DFT results

* MgGaAlTe2Se2 (space group C2): r2SCAN+rVV10 modulus of elasticity in shear 19.3 GPa, Young's modulus 49.1 GPa, Poisson's ratio 0.28, ρ 4.44 g/cm^3, bulk modulus −V(∂P/∂V) 36.3 GPa, universal elastic anisotropy index 1.3